BaNi2Si [P63/mmc]
functional: SevenNet-l3i5 (machine-learned potential)
bulk modulus B: 73 GPa

Zr5Al4 [P63/mcm], Zn substituting for Al (13-fold site), 1 in 16
functional: r2SCAN
lattice constant a: 8.426 Å
lattice constant c: 5.790 Å
mean dopant-site bond length (CN = 13): 3.133 Å
atomic volume change ΔΩ/Ω0: -0.256 %

AuPdCa2, (010) film, about 9 Å thick (on the ordered crystal's own axes), with Zn for the outermost Au
functional: HISS+SOC
DOS near EF (about ±0.2 eV): 0.388 states/eV per atom

ThLi2Rb2O4 [C2/m], Ta replacing Th (TaTh), 25% Ta
functional: r2SCAN
remark: doubtful: the result may have an error that comes from the set-up or the analysis
largest on-site spin moment: 0.085 μB